1. Ba2CaRuO6 (space group Fm-3m), Cd substituting for Ca, 1 in 4: PET-OMat-S (machine-learned potential) (remark: not the ground state) substitution energy 4.47 eV
2. Nb₃Mo₂Ru, (010) thin film, approx. thickness: 14 Å, orientation: {110} (parent cubic basis), substitution: Pt for outermost Ru: PBEsol work function 4.50 eV